Computed values

Calculations on a Va_Al center in alpha-Al₂O₃ [#167] (lowest-energy configuration for each charge state) with r2SCAN (remark: the supercell may bias an open shell's anisotropy; not checked against measurements) yield a dΔE_f/dε for (001) in-plane biaxial strain (positive in tension), q = -1, εF = 0 at the VBM of -119 meV/%, a strain sensitivity of the defect formation energy under [100] uniaxial tensile stress, signed minimum over orientations (q = -1, Fermi level at VBM) of -42 meV/% and a formation energy change per unit tensile strain under [100] uniaxial stress, highest value over orientations, q = -1, EF at the valence band maximum of -42 meV/%.

Calculations on a Ti_Mg center in MgO (lowest-energy configuration for each charge state) with r2SCAN (remark: the supercell may bias an open shell's anisotropy; not checked against measurements) yield a minimum dE_f/dε over defect orientations for biaxial tensile strain in the (001) plane, q = +1, EF at the VBM of -55 meV/%, a largest (most positive) strain derivative of the formation energy among defect orientations, (001) biaxial tension, charge state +1, Fermi level at the valence band maximum of -22 meV/%, a strain sensitivity of the defect formation energy under [110] uniaxial tensile stress, signed minimum over orientations (q = +1, Fermi level at VBM) of -26 meV/% and a formation energy change per unit tensile strain under [110] uniaxial stress, highest value over orientations, q = +1, EF at the valence band maximum of -11 meV/%.

With HSE06, we obtain for a technetium substitutional on gallium in indium gallium zinc oxide [P2/m] (ordered cation arrangement, most stable geometry at each charge q) (remark: the supercell may bias an open shell's anisotropy; not checked against measurements) a dΔE_f/dε for (001) in-plane biaxial strain (positive in tension), q = +1, εF = 0 at the VBM of 15 meV/% and a formation energy change per unit tensile strain under [100] uniaxial stress, q = +1, EF at the valence band maximum of 39 meV/%.

With r2SCAN, we obtain for the (In_Ga–Va_Ga) defect complex in monoclinic Ga₂O₃ (lowest-energy configuration for each charge state) (remark: the supercell may bias an open shell's anisotropy; not checked against measurements) a dΔE_f/dε for (001) in-plane biaxial strain (positive in tension), q = -1, εF = 0 at the VBM of -10 meV/% and a formation energy change per unit tensile strain under [100] uniaxial stress, q = -1, EF at the valence band maximum of -35 meV/%.

Calculations on the (W_Hf–Hᵢ) defect complex in HfZrO₄ [#7] (chemically ordered alloy, most stable configuration at every charge state) with DD-r2SCAN (remark: the supercell may bias an open shell's anisotropy; not checked against measurements) yield a dΔE_f/dε for (001) in-plane biaxial strain (positive in tension), q = +1, εF = 0 at the VBM of 20 meV/% and a formation energy change per unit tensile strain under [100] uniaxial stress, q = +1, EF at the valence band maximum of -12 meV/%.

Calculations on an Al_Si center in sinoite (Si₂N₂O) (lowest-energy configuration for each charge state) with HSE06 (remark: the supercell may bias an open shell's anisotropy; not checked against measurements) yield a dΔE_f/dε for (001) in-plane biaxial strain (positive in tension), q = +1, εF = 0 at the VBM of -60 meV/% and a formation energy change per unit tensile strain under [100] uniaxial stress, q = +1, EF at the valence band maximum of -29 meV/%.

With HSE06, we obtain for the (N_O–Liᵢ) defect complex in monoclinic HfO₂ (lowest-energy configuration for each charge state) (remark: the pair may not be bound; the supercell may bias an open shell's anisotropy; not checked against measurements) a dΔE_f/dε for (001) in-plane biaxial strain (positive in tension), q = +3, εF = 0 at the VBM of -66 meV/% and a formation energy change per unit tensile strain under [100] uniaxial stress, q = +3, EF at the valence band maximum of 16 meV/%.

Calculations on the (B_Si–C_Si) defect complex in beta-Si₃N₄ [#176] (lowest-energy configuration for each charge state) with HSE06 (remark: the supercell may bias an open shell's anisotropy; not checked against measurements) yield a dΔE_f/dε for (001) in-plane biaxial strain (positive in tension), q = +1, εF = 0 at the VBM of 49 meV/%, a strain sensitivity of the defect formation energy under [100] uniaxial tensile stress, signed minimum over orientations (q = +1, Fermi level at VBM) of -35 meV/% and a formation energy change per unit tensile strain under [100] uniaxial stress, highest value over orientations, q = +1, EF at the valence band maximum of 95 meV/%.

Calculations on a N_O center in C-type Sc₂O₃ (lowest-energy configuration for each charge state) with r2SCAN (remark: the supercell may bias an open shell's anisotropy; not checked against measurements) yield a minimum dE_f/dε over defect orientations for biaxial tensile strain in the (001) plane, q = +2, EF at the VBM of -135 meV/%, a largest (most positive) strain derivative of the formation energy among defect orientations, (001) biaxial tension, charge state +2, Fermi level at the valence band maximum of 50 meV/%, a strain sensitivity of the defect formation energy under [110] uniaxial tensile stress, signed minimum over orientations (q = +2, Fermi level at VBM) of -64 meV/% and a formation energy change per unit tensile strain under [110] uniaxial stress, highest value over orientations, q = +2, EF at the valence band maximum of 55 meV/%.

Calculations on a Hᵢ center in low quartz (SiO₂) (lowest-energy configuration for each charge state) with HSE06 (remark: not checked against measurements) yield a dΔE_f/dε for (001) in-plane biaxial strain (positive in tension), q = +1, εF = 0 at the VBM of 9 meV/%, a strain sensitivity of the defect formation energy under [100] uniaxial tensile stress, signed minimum over orientations (q = +1, Fermi level at VBM) of -4 meV/% and a formation energy change per unit tensile strain under [100] uniaxial stress, highest value over orientations, q = +1, EF at the valence band maximum of 9 meV/%.

Calculations on interstitial O in rutile SnO2 [P42/mnm] (in its lowest form at each charge) with DD-r2SCAN (remark: the supercell may bias an open shell's anisotropy; not checked against measurements) yield a dΔE_f/dε for (001) in-plane biaxial strain (positive in tension), q = +1, εF = 0 at the VBM of -122 meV/%, a strain sensitivity of the defect formation energy under [100] uniaxial tensile stress, signed minimum over orientations (q = +1, Fermi level at VBM) of -26 meV/% and a formation energy change per unit tensile strain under [100] uniaxial stress, highest value over orientations, q = +1, EF at the valence band maximum of -23 meV/%.

With HSE06, we obtain for the (N_O–Va_Y) defect complex in cubic Y₂O₃ (lowest-energy configuration for each charge state) (remark: the supercell may bias an open shell's anisotropy; not checked against measurements) a minimum dE_f/dε over defect orientations for biaxial tensile strain in the (001) plane, q = +1, EF at the VBM of -39 meV/%, a largest (most positive) strain derivative of the formation energy among defect orientations, (001) biaxial tension, charge state +1, Fermi level at the valence band maximum of 60 meV/%, a strain sensitivity of the defect formation energy under [110] uniaxial tensile stress, signed minimum over orientations (q = +1, Fermi level at VBM) of -23 meV/% and a formation energy change per unit tensile strain under [110] uniaxial stress, highest value over orientations, q = +1, EF at the valence band maximum of 71 meV/%.

With DD-r2SCAN, we obtain for a Cu_Hf center in zircon-type HfSiO₄ (lowest-energy configuration for each charge state) (remark: the supercell may bias an open shell's anisotropy; not checked against measurements) a dΔE_f/dε for (001) in-plane biaxial strain (positive in tension), q = -2, εF = 0 at the VBM of 91 meV/%, a strain sensitivity of the defect formation energy under [100] uniaxial tensile stress, signed minimum over orientations (q = -2, Fermi level at VBM) of 31 meV/% and a formation energy change per unit tensile strain under [100] uniaxial stress, highest value over orientations, q = -2, EF at the valence band maximum of 55 meV/%.

Calculations on a Mg_Cu center in cuprite (Cu₂O) (lowest-energy configuration for each charge state) with r2SCAN (remark: the supercell may bias an open shell's anisotropy; not checked against measurements) yield a minimum dE_f/dε over defect orientations for biaxial tensile strain in the (001) plane, charge state 0 of 6 meV/%, a maximum dE_f/dε over defect orientations for biaxial tensile strain in the (001) plane, charge state 0 of 55 meV/%, a dE_f/dε for uniaxial stress ∥ [110] (ε > 0 in tension, q = 0, min. over orientations) of -8 meV/% and a strain derivative of the defect formation energy for uniaxial stress along [110] (tensile strain positive), charge state 0, maximum over defect orientations of 15 meV/%.

With HSE06, we obtain for a W_In center in c-In₂O₃ (lowest-energy configuration for each charge state) (remark: not checked against measurements) a minimum dE_f/dε over defect orientations for biaxial tensile strain in the (001) plane, q = +3, EF at the VBM of -24 meV/%, a largest (most positive) strain derivative of the formation energy among defect orientations, (001) biaxial tension, charge state +3, Fermi level at the valence band maximum of -7 meV/%, a strain sensitivity of the defect formation energy under [110] uniaxial tensile stress, signed minimum over orientations (q = +3, Fermi level at VBM) of -10 meV/% and a formation energy change per unit tensile strain under [110] uniaxial stress, highest value over orientations, q = +3, EF at the valence band maximum of -2 meV/%.

Calculations on a Cr_La center in A-La₂O₃ (lowest-energy configuration for each charge state) with r2SCAN (remark: the supercell may bias an open shell's anisotropy; not checked against measurements) yield a dΔE_f/dε for (001) in-plane biaxial strain (positive in tension), q = -1, εF = 0 at the VBM of -83 meV/%, a strain sensitivity of the defect formation energy under [100] uniaxial tensile stress, signed minimum over orientations (q = -1, Fermi level at VBM) of -60 meV/% and a formation energy change per unit tensile strain under [100] uniaxial stress, highest value over orientations, q = -1, EF at the valence band maximum of 6 meV/%.